Computed values

1. orthorhombic LaPS (space group Pnma, No. 62): r2SCAN+rVV10 magnetization M 0.00 μB/atom
2. hexagonal Ni2Mg (space group P6_3/mmc, No. 194): r2SCAN magnetization M 0.24 μB/atom
3. orthorhombic sodium iron phosphate (NaFePO4) (space group Cmcm, No. 63): PBE magnetization M 0.00 μB/atom
4. tetragonal Si2O7S (space group P4_12_12, No. 92): HSE06 magnetization M 0.00 μB/atom
5. monoclinic Na3ICl2 (space group C2/c, No. 15): PBE magnetization M 0.00 μB/atom
6. triclinic MoTi2FeO7 (space group P-1, No. 2): r2SCAN+U (remark: the magnetic order is undecided) magnetization M 0.18 μB/atom
7. tetragonal V3AcSm2O12 (space group I4_1/amd, No. 141): r2SCAN (remark: 4f moments left out) magnetization M 0.00 μB/atom
8. monoclinic CrXeF6 (space group P2_1/c, No. 14): r2SCAN+U+rVV10 magnetization M 0.00 μB/atom
9. NaRuO2F2 (space group I41md): r2SCAN magnetization M 0.00 μB/atom
10. rhombohedral IrLa2I2 (space group R-3m, No. 166): r2SCAN+rVV10 magnetization M 0.00 μB/atom
11. trigonal ZnCuNaS2 (space group P3m1, No. 156): PBE magnetization M 0.00 μB/atom
12. cubic Pb2Pd3S2 (space group I2_13, No. 199): r2SCAN magnetization M 0.00 μB/atom
13. cubic SnCdLi2 (space group Fm-3m, No. 225): r2SCAN magnetization M 0.00 μB/atom
14. tetragonal MnAgCs2S4 (space group I-4, No. 82): PBE magnetization M 0.25 μB/atom
15. monoclinic BeCs2SiS4 (space group C2, No. 5): PBE magnetization M 0.00 μB/atom
16. tetragonal MnBeO2 (space group P-4m2, No. 115): r2SCAN+U+rVV10 magnetization M 0.00 μB/atom
17. Mn2ScWO6 (space group P1): r2SCAN+U magnetization M 0.00 μB/atom
18. hexagonal Fe2PbO4 (space group P6_3, No. 173): r2SCAN+U magnetization M 0.00 μB/atom
19. hexagonal sodium diselenide (NaSe) (space group P6_3/mmc, No. 194): HSE06 magnetization M 0.00 μB/atom
20. orthorhombic AgYSr2Se4 (space group Cmmm, No. 65): r2SCAN magnetization M 0.00 μB/atom
21. hexagonal AgKSe (space group P6_3/mmc, No. 194): r2SCAN+rVV10 magnetization M 0.00 μB/atom
22. monoclinic Ta2ScFeO8 (space group P2/m, No. 10): r2SCAN+U magnetization M 0.00 μB/atom
23. Cu3ZnAsO8 (space group R-3m): r2SCAN magnetization M 0.00 μB/atom
24. tetragonal CoY5B (space group P4/nmm, No. 129): r2SCAN magnetization M 0.00 μB/atom